compound, space group, case, method, result
Al5Co4Pt, "P4/mmm, #123", shear strain of +3.38% between the [110] and [001] directions, PBEsol, lowest optical phonon frequency at Γ (imaginary shown as negative) 56.91 cm⁻¹
BaO8PdV2, "P-3, #147", -, PBEsol, lowest optical phonon frequency at Γ (imaginary shown as negative) 70.71 cm⁻¹; ε∞ (isotropic average) 5.704; static refractive index n(0) averaged over directions 2.388; optical anisotropy Δn (ne − no) -0.293
SiTi, "P4/mmm, #123", -, PET-OMAD-S (machine-learned potential), lowest optical phonon frequency at Γ (imaginary shown as negative) 252.5 cm⁻¹
RbIn2TlSe4, P-6m2, -, r2SCAN, lowest optical phonon frequency at Γ (imaginary shown as negative) 33.07 cm⁻¹; ε∞ (isotropic average) 7.685; static refractive index n(0) averaged over directions 2.772